Calculated properties

r2SCAN gives Sr₂AlAsO₆ in Fm3̄m, #225 (uniaxially strained by +2% along [111], zero transverse strain) (remark: without LO-TO splitting) a highest phonon wavenumber at q = 0 (without LO–TO splitting) of 776 cm-1.